Simulation summary

formula	symmetry	system	functional	remark	result
Pd2PtSn	P4/mmm	-1.5% biaxial strain in the (001) plane	HSE06	-	mean Fermi velocity ⟨v_F⟩ 3.077 10⁵ m/s; strain energy E_s 6.265 meV/atom; avg. in-plane stress (+ = tension) -4.340 GPa
CuNb	Cmcm	-	HSE06	doubtful	mean Fermi velocity ⟨v_F⟩ 4.603 10⁵ m/s
1T-platinum ditelluride	-	-	r²SCAN+D3(BJ)	doubtful	mean Fermi velocity ⟨v_F⟩ 5.304 10⁵ m/s
ZrGa2	P6/mmm	-	LDA	doubtful	mean Fermi velocity ⟨v_F⟩ 4.800 10⁵ m/s